| Formula | Symmetry | System | Functional | Result |
|---|---|---|---|---|
| Ta3VSe10 | Cm | -1% biaxial strain in the (001) plane | DFT-PBEsol | theoretical band-gap energy 0.00 eV |
| alpha-zirconium monosilicide | - | (001) biaxial strain, ε = -2.4% | DFT (r2SCAN) | N(E) within ~0.2 eV of EF 0.253 states/eV per atom; strain energy Es 21.95 meV per atom; average in-plane stress (tensile positive) -8.614 GPa |